{"compound": "strontium zirconium tin oxide Sr2ZrSnO6", "space_group": "P21/c", "method": "PBEsol", "remark": "without LO-TO splitting", "highest phonon wavenumber at q = 0 (without LO–TO splitting) [cm-1]": 756}